Calculated properties

Q: What does hybrid DFT (HSE06) give for GeMo₃₁S₆₄ (#187)?
A: The theoretical band gap with spin-orbit coupling is 0.41 eV.

Task: estimate the DFT (r2SCAN) result for K₂TeO₄ (#139) (without spin polarization).
Answer: energy of formation -1.5 eV per atom

Q: What does r²SCAN (on a learned potential's structures, which DFT didn't relax again where its forces were small, with any size correction from that potential's own relaxations) give for the strontium gadolinium oxide SrGd₂O₄ (#62)?
A: The migration barrier for interstitial Cu along the easiest path is 1.009 eV.

Task: estimate the r²SCAN+rVV10 result for SrB2S4 (P21/c).
Answer: bulk modulus 54 GPa